Relaxed structures from a DFT study of interstitial N near the interface of amorphous HfO2 on amorphous In3GaZn2O8

They can include metastable forms and reference structures, such as a clean host or a free molecule. Learned potentials proposed many of the starting structures, and made any amorphous part.

A periodic cell (Ga10Hf40In30NO160Zn20, charge +1), relaxed in r2SCAN:
261
Lattice="11 0 0 0 11 0 0 0 26.6804" pbc="T T T"
O 7.94 1.064 0.001
N 6.033 7.559 0.176
In 1.795 9.218 0.194
O 4.251 5.454 0.285
O 5 10.932 0.547
Ga 0.876 4.095 0.728
O 3.549 8.191 0.709
O 10.507 5.4 0.896
In 9.669 1.869 0.98
Zn 5.143 1.808 1.07
O 0.48 7.761 1.091
O 7.401 9.634 1.376
O 7.029 5.332 1.588
O 8.979 7.396 1.812
In 9.772 9.41 1.799
O 0.607 2.621 1.91
Zn 7.087 7.627 1.896
O 0.81 10.173 1.886
In 1.905 0.959 1.986
O 1.955 5.031 1.997
In 3.725 6.417 2.047
In 4.744 9.542 2.081
Zn 7.265 0.329 2.362
O 3.618 2.175 2.365
In 8.945 5.237 2.378
Ga 0.795 6.468 2.413
O 9.267 0.37 2.471
O 6.428 2.212 2.54
Zn 5.984 4.065 2.519
O 9.168 3.166 2.783
O 5.324 7.643 2.832
O 3.125 10.479 3.057
O 2.211 7.347 3.245
Zn 3.053 3.785 3.302
O 4.634 5.003 3.481
O 5.81 10.692 3.576
O 10.607 5.869 3.684
Zn 4.332 0.958 3.83
In 1.601 9.22 3.781
O 10.373 9.104 3.923
Zn 7.789 2.409 3.989
In 0.032 3.413 3.998
O 0.724 1.295 4.253
O 7.968 5.622 4.274
In 9.999 0.132 4.546
In 9.303 7.369 4.639
In 5.769 6.56 4.7
O 7.318 8.113 4.683
O 1.913 3.882 4.83
O 8.044 0.66 4.943
In 6.676 9.905 5.358
O 3.561 1.387 5.482
O 7.081 3.076 5.681
O 9.826 3.644 5.658
O 3.881 6.879 5.76
O 1.888 9.149 5.841
Ga 8.121 4.634 5.87
In 1.586 1.293 6.222
In 2.639 5.231 6.254
O 6.346 5.485 6.362
O 4.774 9.687 6.353
O 10.741 0.072 6.532
O 9.875 7.974 6.535
Ga 3.415 8.424 6.636
Ga 4.284 0.407 6.885
Zn 5.517 3.557 6.882
In 7.658 1.412 6.979
Zn 0.321 9.184 6.985
O 7.51 10.332 7.212
O 5.599 1.546 7.421
O 3.842 4.187 7.524
O 8.828 5.331 7.455
O 1.017 5.566 7.452
In 10.58 4.005 7.693
O 2.734 0.325 7.837
O 0.885 2.318 7.932
Ga 9.137 7.086 7.93
O 9.105 2.319 8.092
Zn 6.446 6.023 8.175
O 2.981 8.081 8.432
In 10.36 0.585 8.58
O 7.538 7.581 8.735
O 6.368 4.037 8.79
O 0.539 9.744 8.874
Zn 1.414 6.703 8.992
In 7.052 9.696 9.12
O 10.399 7.033 9.272
Zn 5.435 1.315 9.442
Zn 2.106 2.051 9.409
In 2.652 9.93 9.482
In 4.357 4.436 9.581
O 4.954 10.389 9.584
O 7.306 1.154 9.703
O 9.093 10.036 9.734
In 8.042 3.341 9.767
O 10.052 4.254 9.808
O 5.337 6.383 9.773
O 3.999 2.434 9.903
O 2.674 5.639 10.193
Ga 10.526 8.791 10.277
O 10.459 1.234 10.525
O 2.294 0.52 10.742
In 3.752 7.346 10.706
O 1.3 7.917 10.748
Ga 9.791 5.924 10.784
In 6.992 7.066 11.058
O 1.653 3.015 11.191
O 7.997 5.267 11.161
O 6.606 9.09 11.152
In 8.573 0.57 11.266
O 9.156 7.674 11.329
In 10.614 3.062 11.64
O 3.495 9.172 11.56
Ga 5.119 10.137 11.571
O 8.496 2.698 11.777
Zn 0.768 0.39 11.88
In 3.555 1.95 11.961
O 4.044 4.091 12.081
In 2.037 4.854 12.089
O 10.819 9.692 12.074
O 5.422 0.902 12.218
O 10.863 5.266 12.178
O 5.234 6.825 12.459
In 1.342 8.334 12.805
Zn 8.082 4.244 12.908
O 8.049 10.684 13.031
In 9.113 8.796 13.11
O 10.78 1.506 13.164
Ga 4.971 5.16 13.217
O 2.278 6.496 13.428
O 2.575 0.994 13.567
O 6.399 4.168 13.748
O 5.169 9.864 13.652
O 1.194 3.904 13.935
O 10.661 7.557 13.93
Zn 5.795 8.037 13.946
O 7.65 7.642 13.969
Hf 6.341 0.423 14.198
O 9.239 4.633 14.404
Hf 0.041 5.637 14.387
Zn 3.358 10.375 14.354
Zn 9.747 0.735 14.7
Hf 1.153 2.043 14.696
O 2.226 8.78 14.709
O 5.192 1.956 15.044
O 4.319 5.319 14.972
O 8.045 0.426 15.393
Hf 3.095 6.958 15.378
O 0.447 10.953 15.377
Zn 8.279 6.73 15.504
O 10.402 2.437 15.695
Hf 5.822 3.914 15.715
O 4.857 7.987 15.653
O 1.488 5.846 15.947
O 2.441 2.43 16.222
O 5.804 10.782 16.156
O 7.483 2.812 16.347
O 9.988 5.987 16.27
O 3.076 10.768 16.298
Hf 9.234 3.91 16.42
O 6.974 5.448 16.35
Hf 1.334 9.747 16.642
Hf 4.32 1.258 16.811
O 7.61 7.964 16.999
Hf 5.775 8.951 17.173
Hf 7.759 0.937 17.313
O 4.696 3.421 17.31
O 2.49 7.842 17.318
O 10.775 8.315 17.363
O 0.062 4.113 17.635
O 9.455 10.698 17.644
Hf 0.589 6.441 17.692
Hf 1.941 3.33 17.912
O 8.569 4.639 18.242
O 5.912 1.284 18.298
O 9.176 2.063 18.314
Hf 7.033 6.034 18.314
Hf 9.001 8.825 18.298
O 5.27 7.392 18.395
O 4.454 9.896 18.532
O 7.192 10.034 18.5
O 1.259 10.663 18.465
O 3.333 1.924 18.655
O 2.143 5.177 18.739
O 0.845 2.116 19.121
Hf 10.436 0.558 19.237
O 5.945 4.845 19.347
Hf 3.537 8.139 19.296
Hf 5.216 3.017 19.4
Hf 9.979 3.673 19.458
O 10.614 5.873 19.526
O 8.294 7.204 19.464
O 1.411 7.707 19.711
Hf 2.485 0.639 20.014
O 9.966 9.491 19.982
Hf 5.886 10.693 20.033
O 6.79 2.459 20.497
Hf 1.47 5.777 20.633
O 3.57 6.611 20.64
O 4.493 1.024 20.704
O 2.7 9.676 20.701
O 9.794 1.933 20.768
O 8.712 4.513 20.821
O 5.097 9.058 20.948
O 0.633 0.172 20.985
O 0.483 3.976 21.019
O 4.25 3.692 21.103
Hf 9.225 6.394 21.127
Hf 0.669 9.077 21.158
O 7.341 10.726 21.363
O 2.295 1.91 21.643
O 0.03 6.988 21.883
Hf 0.352 2.132 22.035
Hf 7.396 3.506 21.995
Hf 4.345 5.485 22.15
O 7.985 7.698 22.08
O 6.363 5.263 22.334
O 2.211 5.657 22.521
Hf 4.103 2.126 22.594
Hf 3.865 9.122 22.561
Hf 8.202 9.624 22.674
O 1.913 8.554 22.788
O 10.212 9.441 22.777
O 4.167 0.01 23.119
O 8.783 5.46 23.178
O 6.061 2.439 23.251
O 4.755 7.355 23.3
O 8.651 2.702 23.446
O 3.945 4.067 23.568
O 0.667 0.659 23.715
O 0.348 3.207 23.783
Hf 7.204 6.67 23.751
Hf 1.251 6.878 23.778
O 7.289 8.721 24.271
O 8.647 10.934 24.325
Hf 9.685 4.176 24.547
O 3.237 1.862 24.558
Hf 10.543 10.269 24.663
Hf 7.216 2.023 24.892
O 10.817 5.931 24.887
O 3.618 9.178 24.882
O 6.128 0.241 24.951
O 5.731 5.734 24.96
O 2.657 6.291 25.059
O 0.573 8.482 25.218
Hf 4.117 0.092 25.251
Hf 1.162 1.896 25.269
Hf 3.972 4.044 25.542
Hf 4.311 7.232 25.512
O 8.265 6.54 25.6
O 8.053 3.716 25.703
Hf 7.499 10.124 26.02
O 5.465 2.79 26.088
O 5.969 8.576 26.139
O 10.845 0.594 26.202
O 10.627 3.148 26.194
O 2.203 3.454 26.286
O 9.386 9.196 26.283
Zn 6.934 5.151 26.392
Hf 10.056 7.13 26.363
O 2.385 0.313 26.494

A periodic cell (Ga10Hf40In30NO160Zn20, charge +3), relaxed in r2SCAN:
261
Lattice="11 0 0 0 11 0 0 0 26.6804" pbc="T T T"
O 5.909 8.32 0.062
In 1.666 9.227 0.23
O 5.013 0.064 0.497
In 9.419 1.907 0.74
Ga 0.906 4.159 0.726
O 3.386 8.111 0.69
O 4.652 5.187 0.861
O 10.592 5.476 0.931
N 5.907 4.988 0.991
Zn 5.247 1.958 1.089
O 0.185 7.918 1.15
O 8.648 7.144 1.449
O 7.537 9.669 1.517
In 9.684 9.553 1.692
Zn 6.915 7.808 1.781
O 0.711 10.312 1.826
In 1.928 1.028 1.911
O 2.02 5.243 1.91
In 4.684 9.542 1.869
O 0.843 2.8 2.028
O 6.449 5.436 1.991
Zn 7.205 0.385 2.441
O 9.225 0.562 2.447
O 3.685 2.199 2.423
O 9.181 3.281 2.41
In 8.87 5.293 2.36
Ga 0.651 6.537 2.372
In 3.59 6.582 2.368
O 6.488 2.31 2.588
O 5.262 7.711 2.864
O 3.059 10.458 2.9
Zn 2.849 3.797 3.179
O 1.963 7.474 3.31
O 5.7 10.641 3.492
O 10.46 5.975 3.661
In 1.425 9.394 3.719
Zn 5.572 3.462 3.824
O 4.452 4.99 3.796
O 10.188 9.144 3.81
Zn 4.189 0.804 3.862
Zn 8.076 2.462 3.878
In 10.992 3.312 3.931
O 0.685 1.199 4.25
O 7.835 5.659 4.197
In 9.881 0.142 4.532
In 9.231 7.408 4.688
O 7.268 8.141 4.736
O 1.768 4 4.75
In 5.736 6.63 4.752
O 7.915 0.689 4.882
O 9.385 3.315 5.221
In 6.576 9.943 5.314
O 6.742 3.158 5.443
O 3.491 1.391 5.499
O 3.782 7.001 5.648
Ga 7.987 4.626 5.765
O 1.802 9.459 5.764
In 1.517 1.063 6.234
In 2.617 5.279 6.168
O 4.702 9.762 6.32
O 6.361 5.564 6.411
O 10.574 0.054 6.522
O 9.872 7.985 6.549
Ga 3.291 8.547 6.513
Ga 4.255 0.465 6.934
In 7.593 1.456 6.883
Zn 5.458 3.612 6.978
Zn 0.283 9.197 7.015
O 9.008 5.282 7.176
O 7.421 10.38 7.177
O 5.573 1.62 7.428
O 1.019 5.522 7.441
O 3.816 4.345 7.534
In 10.624 3.984 7.772
O 2.723 0.324 7.912
O 0.827 2.246 7.893
Ga 9.16 6.994 7.896
O 9.034 2.401 7.98
Zn 6.286 6.104 8.223
O 2.769 8.133 8.226
In 10.238 0.599 8.556
O 7.564 7.513 8.71
O 6.328 4.125 8.81
O 0.468 9.803 8.867
Zn 1.466 6.731 8.957
In 7.02 9.639 9.063
Zn 2.117 1.938 9.348
O 10.409 6.999 9.259
Zn 5.431 1.312 9.461
In 2.607 9.799 9.539
In 4.285 4.48 9.614
O 4.984 10.386 9.564
O 7.309 1.257 9.682
O 9.023 10.043 9.712
In 7.99 3.359 9.774
O 10.006 4.252 9.799
O 3.982 2.446 9.869
O 5.253 6.457 9.862
O 2.623 5.685 10.244
Ga 10.491 8.809 10.249
O 10.399 1.234 10.499
O 2.299 0.47 10.743
O 1.31 8.054 10.706
Ga 9.792 5.929 10.787
In 7 7.066 11.044
O 6.643 9.091 11.139
In 8.503 0.571 11.248
O 1.641 2.98 11.169
O 8 5.269 11.173
In 3.744 7.209 11.157
O 9.167 7.679 11.319
In 10.597 3.043 11.611
O 3.535 9.182 11.583
Ga 5.153 10.128 11.552
Zn 0.735 0.397 11.82
O 8.493 2.697 11.787
In 3.557 1.918 11.925
O 4.06 4.097 12.059
In 2.021 4.802 12.107
O 10.78 9.716 12.079
O 5.439 0.889 12.208
O 10.861 5.248 12.176
O 5.391 6.786 12.571
In 1.331 8.381 12.794
Zn 8.066 4.227 12.908
O 8.041 10.69 13.023
In 9.122 8.805 13.105
O 10.843 1.521 13.157
O 2.591 6.62 13.187
Ga 4.992 5.106 13.25
O 2.649 1.021 13.604
O 5.207 9.852 13.673
O 6.406 4.103 13.785
O 10.709 7.521 13.878
O 1.239 3.952 13.957
Zn 5.869 8.054 14.045
O 7.722 7.694 14.069
Hf 6.378 0.401 14.21
O 9.206 4.616 14.416
Hf 10.98 5.608 14.377
Zn 3.395 10.373 14.364
Zn 9.802 0.751 14.673
Hf 1.209 2.054 14.693
O 2.235 8.786 14.701
O 4.335 5.298 14.994
O 5.227 1.932 15.082
Hf 3.165 6.985 15.326
O 8.117 0.39 15.385
O 0.524 10.995 15.39
Zn 8.289 6.721 15.571
O 10.443 2.446 15.675
Hf 5.854 3.897 15.749
O 4.895 7.998 15.73
O 1.501 5.937 15.834
O 2.49 2.394 16.245
O 5.872 10.745 16.189
O 10.006 5.954 16.272
O 7.514 2.783 16.356
Hf 9.255 3.877 16.425
O 7 5.422 16.4
O 3.161 10.69 16.354
Hf 1.352 9.746 16.646
Hf 4.366 1.218 16.812
O 7.654 7.926 17.081
Hf 7.849 0.898 17.295
O 2.529 7.812 17.31
O 10.838 8.268 17.342
Hf 5.856 8.952 17.28
O 4.712 3.439 17.363
O 0.149 4.113 17.611
Hf 0.627 6.379 17.648
O 9.569 10.662 17.657
Hf 2.017 3.29 17.942
O 8.648 4.622 18.244
O 5.977 1.279 18.273
O 9.237 2.033 18.315
Hf 9.096 8.792 18.327
Hf 7.095 6 18.374
O 5.307 7.306 18.41
O 7.294 10.057 18.516
O 1.384 10.604 18.501
O 3.396 1.861 18.672
O 2.196 5.185 18.73
O 4.62 9.795 18.765
O 0.883 2.08 19.096
Hf 3.503 8.068 19.164
Hf 10.505 0.504 19.286
Hf 5.246 2.979 19.376
Hf 10.073 3.648 19.441
O 6.117 4.75 19.492
O 10.683 5.857 19.542
O 8.352 7.174 19.51
O 1.463 7.704 19.776
O 10.146 9.387 19.947
Hf 2.608 0.538 20.036
Hf 6.249 10.975 20.138
O 6.816 2.197 20.476
Hf 1.529 5.764 20.648
O 3.682 6.643 20.599
O 4.565 1.026 20.739
O 9.89 1.928 20.758
O 8.752 4.463 20.788
O 2.958 9.578 20.773
O 0.749 0.098 21.013
O 4.282 3.695 21.047
O 0.553 3.973 21.028
O 7.982 10.821 21.081
Hf 9.316 6.343 21.163
Hf 0.718 9.013 21.251
O 2.336 1.911 21.592
O 5.826 9.587 21.69
Hf 7.461 3.394 21.905
Hf 0.409 2.103 22.04
O 0.134 6.939 21.951
Hf 4.439 5.509 22.072
O 7.983 7.584 22.114
O 6.427 5.127 22.441
O 2.346 5.663 22.54
Hf 4.117 2.154 22.551
Hf 4.006 9.224 22.598
Hf 7.912 9.556 22.558
O 10.063 9.357 22.753
O 2.002 8.536 22.88
O 8.921 5.424 23.108
O 3.943 0.131 23.158
O 6.139 2.279 23.177
O 8.74 2.683 23.324
O 4.792 7.335 23.267
O 4.056 4.063 23.481
O 0.602 0.644 23.711
O 0.392 3.218 23.788
Hf 7.263 6.536 23.766
Hf 1.434 6.844 23.863
O 8.481 10.881 24.176
O 7.127 8.517 24.363
Hf 9.734 4.188 24.528
O 3.219 2.025 24.578
Hf 10.414 10.21 24.563
Hf 7.41 1.642 24.664
O 6.058 0.075 24.828
O 3.807 9.257 24.83
O 10.95 5.911 24.912
O 5.673 5.74 25.112
O 2.928 6.227 25.218
O 0.559 8.502 25.223
Hf 4.089 0.242 25.25
Hf 1.112 1.888 25.275
Hf 3.899 4.088 25.395
Hf 4.529 7.483 25.446
O 8.367 6.005 25.515
O 8.247 3.27 25.721
O 5.404 2.888 26.038
Zn 6.897 4.518 26.004
O 10.68 0.606 26.119
O 9.215 9.096 26.149
Hf 7.212 9.837 26.062
O 10.713 3.177 26.233
O 2.228 3.498 26.306
Hf 9.954 7.08 26.327
O 2.312 0.321 26.44
O 7.772 0.838 26.6

A periodic cell (Ga10Hf40In30NO160Zn20, charge +2, net moment 1 μB), relaxed in r2SCAN:
261
Lattice="11 0 0 0 11 0 0 0 26.6804" pbc="T T T"
In 1.758 9.215 0.188
O 4.428 5.577 0.301
O 4.225 0.101 0.61
O 3.532 8.188 0.622
Ga 0.826 4.114 0.73
In 9.617 1.888 0.885
O 10.469 5.515 0.906
Zn 4.849 1.87 1.083
O 0.351 7.851 1.121
N 6.362 8.918 1.067
O 7.254 9.926 1.074
O 6.966 5.604 1.661
In 9.865 9.426 1.752
O 0.869 10.294 1.787
O 0.489 2.708 1.965
O 1.927 5.076 1.955
In 3.661 6.423 2.029
In 4.447 9.58 2.12
O 8.807 7.629 2.317
O 9.184 0.336 2.4
Zn 7.213 0.489 2.396
In 1.716 1.055 2.445
Zn 5.936 4.158 2.376
In 8.899 5.298 2.374
Ga 0.718 6.478 2.377
O 3.47 2.214 2.512
O 6.287 2.282 2.471
Zn 6.898 7.523 2.54
O 9.028 3.208 2.74
O 5.008 7.685 3.061
O 2.122 7.385 3.173
O 3.007 10.507 3.332
Zn 2.989 3.866 3.397
O 4.593 4.995 3.462
O 5.745 10.707 3.47
O 10.582 5.83 3.673
Zn 4.332 1.012 3.903
In 1.557 9.162 3.949
O 10.421 9.208 3.948
Zn 7.665 2.526 3.981
In 10.912 3.538 4.018
O 0.608 1.357 4.297
O 7.935 5.636 4.295
In 9.882 0.173 4.556
In 9.214 7.442 4.553
O 7.142 8.099 4.63
In 5.513 6.525 4.829
O 7.916 0.697 4.864
O 1.808 3.906 4.878
In 6.554 9.915 5.325
O 3.494 1.412 5.535
O 6.999 3.095 5.699
O 9.727 3.642 5.683
Ga 8.04 4.666 5.889
O 3.695 6.845 5.858
O 1.808 9.105 5.982
In 1.519 1.296 6.272
O 4.684 9.681 6.35
In 2.519 5.173 6.378
O 6.262 5.485 6.405
O 10.661 0.091 6.528
O 9.769 7.973 6.479
Ga 3.347 8.415 6.745
Ga 4.211 0.399 6.933
Zn 5.447 3.534 6.932
In 7.598 1.413 6.969
Zn 0.185 9.183 7.019
O 7.449 10.328 7.154
O 5.548 1.525 7.428
O 8.735 5.324 7.493
O 0.903 5.573 7.525
O 3.778 4.15 7.589
In 10.494 3.995 7.723
O 2.661 0.314 7.873
Ga 9.084 7.087 7.91
O 0.831 2.327 7.96
O 9.05 2.308 8.088
Zn 6.442 5.991 8.234
O 2.981 8.067 8.532
In 10.306 0.591 8.598
O 7.493 7.596 8.713
O 6.326 4.007 8.806
O 0.48 9.753 8.88
Zn 1.363 6.704 9.06
In 7.003 9.689 9.09
O 10.339 7.05 9.26
Zn 2.067 2.047 9.435
Zn 5.401 1.298 9.467
In 2.586 9.915 9.534
In 4.337 4.419 9.644
O 4.909 10.375 9.573
O 7.273 1.145 9.684
O 9.042 10.036 9.716
In 8.006 3.33 9.786
O 10.014 4.238 9.824
O 5.337 6.351 9.822
O 3.964 2.41 9.916
O 2.657 5.652 10.211
Ga 10.473 8.795 10.288
O 10.423 1.23 10.543
In 3.761 7.345 10.722
O 1.253 7.948 10.742
O 2.265 0.513 10.777
Ga 9.767 5.922 10.777
In 6.983 7.076 11.108
O 6.572 9.087 11.125
O 1.631 3.006 11.202
O 7.976 5.267 11.15
In 8.525 0.56 11.254
O 9.137 7.675 11.341
O 3.474 9.163 11.597
Ga 5.103 10.131 11.58
In 10.597 3.053 11.67
O 8.478 2.681 11.783
Zn 0.731 0.388 11.891
In 3.556 1.933 11.979
O 4.051 4.085 12.056
In 2.034 4.841 12.088
O 10.793 9.696 12.084
O 5.422 0.888 12.211
O 10.861 5.271 12.159
O 5.23 6.828 12.488
In 1.357 8.351 12.805
Zn 8.085 4.25 12.888
O 8.013 10.658 12.999
In 9.117 8.798 13.13
O 10.799 1.492 13.201
Ga 4.984 5.144 13.202
O 2.304 6.499 13.39
O 2.612 1.01 13.61
O 6.406 4.133 13.711
O 5.207 9.86 13.664
O 1.199 3.895 13.929
O 7.657 7.598 13.929
O 10.678 7.571 13.926
Zn 5.809 8.029 13.985
Hf 6.403 0.381 14.216
O 9.258 4.635 14.361
Hf 0.061 5.647 14.353
Zn 3.397 10.371 14.36
Hf 1.189 2.039 14.724
O 2.266 8.769 14.708
Zn 9.84 0.682 14.753
O 5.21 1.924 15.023
O 4.357 5.28 14.966
Hf 3.153 6.931 15.342
O 8.167 0.215 15.403
Zn 8.287 6.715 15.483
O 0.568 10.996 15.463
O 10.398 2.408 15.718
Hf 5.869 3.867 15.682
O 4.895 7.988 15.686
O 1.513 5.835 15.877
O 10.014 5.962 16.244
O 5.894 10.779 16.18
O 2.449 2.395 16.289
O 7.548 2.707 16.252
Hf 9.226 3.909 16.349
O 7.048 5.376 16.328
O 3.223 10.698 16.312
Hf 1.441 9.696 16.671
Hf 4.377 1.25 16.797
O 7.683 7.935 16.979
Hf 5.883 8.941 17.228
Hf 7.848 0.85 17.284
O 4.83 3.375 17.324
O 2.556 7.75 17.268
O 10.868 8.258 17.307
O 0.024 4.045 17.625
Hf 0.618 6.352 17.625
O 9.619 10.682 17.832
Hf 1.817 3.14 18.011
O 8.574 4.557 18.195
O 5.985 1.265 18.266
Hf 7.042 5.97 18.32
O 5.315 7.3 18.33
Hf 9.126 8.745 18.269
O 7.315 10.027 18.446
O 1.78 10.293 18.538
O 9.009 1.958 18.561
O 3.358 1.875 18.679
O 2.165 5.041 18.67
O 4.738 9.785 18.78
Hf 3.513 8.111 19.129
O 0.691 1.896 19.165
Hf 5.234 2.958 19.378
Hf 9.947 3.623 19.429
O 8.33 7.122 19.395
O 6.045 4.76 19.463
O 10.674 5.864 19.471
Hf 10.048 0.434 19.7
O 1.506 7.646 19.695
Hf 2.587 0.486 20.008
O 10.118 9.176 20.008
Hf 6.267 10.99 20.08
O 6.788 2.164 20.52
O 3.72 6.613 20.502
Hf 1.604 5.731 20.551
O 4.566 0.985 20.694
O 8.69 4.513 20.764
O 3.041 9.54 20.787
O 8.256 10.875 20.814
O 0.558 3.991 20.904
O 0.687 0.043 20.965
O 9.709 2.086 21.031
O 4.267 3.638 21.056
Hf 9.366 6.357 21.061
Hf 0.831 8.97 21.194
O 2.35 1.869 21.597
O 6.039 9.699 21.658
O 0.215 6.905 21.876
O 8.09 7.658 21.945
Hf 0.454 2.236 22.014
Hf 7.553 3.293 21.964
Hf 4.517 5.455 22.01
O 6.514 5.057 22.381
O 2.409 5.579 22.42
Hf 8.233 9.604 22.401
Hf 4.134 2.144 22.576
Hf 4.202 9.157 22.555
O 10.307 9.331 22.733
O 2.137 8.497 22.836
O 5.031 7.266 23.048
O 4.06 0.081 23.113
O 8.974 5.511 23.082
O 6.11 2.292 23.201
O 0.538 0.79 23.563
O 4.146 4.1 23.558
Hf 7.287 6.639 23.593
O 8.564 2.792 23.66
O 0.324 3.304 23.746
Hf 1.444 6.8 23.678
O 7.281 8.694 24.103
O 8.749 10.801 24.087
O 3.198 1.969 24.579
Hf 9.62 4.298 24.614
Hf 10.73 10.256 24.552
O 4.117 9.109 24.709
O 0.066 5.85 24.883
O 5.912 5.936 25.01
O 2.941 6.245 24.967
O 6.044 0.298 25.131
Hf 7.034 2.219 25.079
O 0.629 8.363 25.14
Hf 3.971 0.109 25.17
Hf 1.078 1.96 25.168
O 8.498 6.429 25.441
Hf 3.872 4.184 25.503
Hf 4.515 7.301 25.518
O 1.97 10.791 25.538
Hf 7.586 10.08 25.582
O 8.026 3.827 25.898
O 10.743 0.706 26.105
O 5.36 2.935 26.174
O 10.623 3.242 26.193
Hf 10.215 7.144 26.164
O 2.174 3.483 26.298
O 9.429 9.171 26.256
O 7.989 1.087 26.499
Zn 7.024 5.381 26.456
O 6.295 8.439 26.509
